DFT results

formula, symmetry, case, functional, remark, result
cubic Laves phase NbCo₂, -, -, r2SCAN, -, DOS within ~0.4 eV of E_F 1.435 states/eV per atom
Mg2Cd2CoCu3, P4/mmm, 2 + 2 superlattice, r2SCAN, -, DOS within ~0.4 eV of E_F 0.340 states/eV per atom; spin polarization around the Fermi energy -14.85 %
Pt3PdCoNiSi6, Pm, -, r2SCAN, -, DOS within ~0.4 eV of E_F 0.151 states/eV per atom
Au₄TiCu, Amm2, 1 + 1 superlattice, mBEEF, -, DOS within ~0.4 eV of E_F 0.560 states/eV per atom; spin polarization around the Fermi energy 27.22 %; maximum local spin moment 0.798 Bohr magnetons
Hf6SnGeN2, Amm2, 1 + 1 superlattice, PBEsol, -, DOS within ~0.4 eV of E_F 0.425 states/eV per atom
ScNiZn, Imma, -, r2SCAN, -, DOS within ~0.4 eV of E_F 0.712 states/eV per atom
Zr4Ag, I4/mmm, -, HSEsol, -, DOS within ~0.4 eV of E_F 0.775 states/eV per atom
NbAu₃Zn₂, P4/mmm, -, LDA, -, DOS within ~0.4 eV of E_F 0.431 states/eV per atom
TaPtSe₃Te, P3m1, -, r2SCAN+D3(BJ), -, DOS within ~0.4 eV of E_F 0.338 states/eV per atom
BaSrCu6Si2, P-4m2, 1 + 1 superlattice, LDA, -, DOS within ~0.4 eV of E_F 0.415 states/eV per atom
Zr₃Pt₂Ni, P2₁/m, -, r2SCAN-L, -, DOS within ~0.4 eV of E_F 0.751 states/eV per atom
B19 TiPd, -, -, WC, -, DOS within ~0.4 eV of E_F 1.180 states/eV per atom
Ru3Ir, P63/mmc, -, PBEsol, -, DOS within ~0.4 eV of E_F 0.828 states/eV per atom
YGaGe, P2/m, 1 + 1 superlattice, vdW-DF-C09, -, DOS within ~0.4 eV of E_F 0.371 states/eV per atom
FePdNi4, P-3m1, 1 + 1 superlattice, LDA, -, DOS within ~0.4 eV of E_F 1.411 states/eV per atom; spin polarization around the Fermi energy -50.08 %; maximum local spin moment 2.532 Bohr magnetons
MgIrRuCoC, Pmmm, 1 + 1 superlattice, LDA, -, DOS within ~0.4 eV of E_F 0.809 states/eV per atom
AsTe, Fm-3m, -, r2SCAN+SOC, -, DOS within ~0.4 eV of E_F 0.478 states/eV per atom
AuIn2Sn2Sb, P2/c, 2 + 2 superlattice, r2SCAN, -, DOS within ~0.4 eV of E_F 0.409 states/eV per atom
Hf2Ni8AgHg, P-4m2, 1 + 1 superlattice, mBEEF, -, DOS within ~0.4 eV of E_F 0.671 states/eV per atom
B2 RhAl, -, -, vdW-DF-cx, -, DOS within ~0.4 eV of E_F 0.352 states/eV per atom
IrSn₂, Fm-3m, -, AM05, -, DOS within ~0.4 eV of E_F 0.442 states/eV per atom
Cu10AlIn, P-62m, 2 + 2 superlattice, mBEEF, -, DOS within ~0.4 eV of E_F 0.275 states/eV per atom
orthorhombic NiGe, -, -, PBEsol, -, DOS within ~0.4 eV of E_F 0.314 states/eV per atom
CrTi₂HfC₂N₂, Cm, 4 + 4 superlattice, MS-B86bl, -, DOS within ~0.4 eV of E_F 0.242 states/eV per atom; spin polarization around the Fermi energy -9.97 %; maximum local spin moment 2.297 Bohr magnetons
Ba₂Pt₂InSnGe₄, P4mm, 1 + 1 superlattice, HSE06, -, DOS within ~0.4 eV of E_F 0.288 states/eV per atom
TaNbSe₂S₂, Cm, 1 + 1 superlattice, rVV10, -, DOS within ~0.4 eV of E_F 0.531 states/eV per atom
AlGaSnBi₂, P4/nmm, 1 + 1 superlattice, vdW-DF-cx, -, DOS within ~0.4 eV of E_F 0.550 states/eV per atom
CV₂, P-3m1, -, AM05, "doubtful: the average over energy may be far from the value at the Fermi level itself, and can even change the other way", DOS within ~0.4 eV of E_F 0.621 states/eV per atom
HfZr₃Ti₃In, P-6m2, 1 + 1 superlattice, HSE06, -, DOS within ~0.4 eV of E_F 0.616 states/eV per atom
Mg2LiY, P4/mmm, 1 + 1 superlattice, HSE06, -, DOS within ~0.4 eV of E_F 0.612 states/eV per atom; polycrystalline shear modulus in the Voigt-Reuss-Hill approximation 18.26 GPa; modulus of elasticity (Hill average) 46.16 GPa; Hill-averaged Poisson ratio 0.264; polycrystalline longitudinal sound velocity 4.818 km/s; S-wave velocity of the polycrystalline material 2.728 km/s
PdPtTe₂, P-3m1, 3 + 3 superlattice, r2SCAN, "doubtful: the k-mesh, or the interpolation on it, may be too coarse", DOS within ~0.4 eV of E_F 0.522 states/eV per atom
HfZrTiRuN₄, Pm, 2 + 2 superlattice, r2SCAN, -, DOS within ~0.4 eV of E_F 0.245 states/eV per atom